Within r2SCAN meta-GGA, LiPt3 in I4/mmm is found to have an elongation of the equilibrium shape of 1.2, a flatness of the equilibrium shape of 1, a share of the equilibrium shape on its main form of face of 45 %, a mean surface energy of the equilibrium shape of 1.40 J/m², a formation energy of a 5 nm particle of -0.179 eV per atom and a sphericity of the equilibrium shape of 0.93.
Within r2SCAN+rVV10, CsZr₁₂Si₁₂Te₇Se₅I in No. 38 is found to have an elongation of the equilibrium shape of 1, a flatness of the equilibrium shape of 7.72, a share of the equilibrium shape on its main form of face of 79 %, a mean surface energy of the equilibrium shape of 0.39 J/m², a formation energy of a 5 nm particle of -0.951 eV per atom and a sphericity of the equilibrium shape of 0.51.